Task: estimate the r2SCAN result for MnFeCo₂P₂ (Pmc2₁).
Answer: mean Mn Bader volume 9.7 Å3, mean Fe Bader volume 9.9 Å3, mean Co Bader volume 10.1 Å3 and mean P Bader volume 13.3 Å3

Task: estimate the r²SCAN+SOC result for V₆NiGe (Pm3̄).
Answer: spin magnetisation 0.35 T

Task: estimate the r²SCAN+SOC result for Sr₃MgRu₂O₉ (P3̄m1).
Answer: magnetocrystalline anisotropy energy per unit volume 0.25 MJ/m³ and magnetocrystalline anisotropy (MCA) 0.14 meV per magnetic atom

Task: estimate the r2SCAN result for Ni2RhGa3 (P4/mmm).
Answer: Ni–Ga nearest-neighbor distance 2.49 angstrom and Rh–Ga nearest-neighbor distance 2.60 angstrom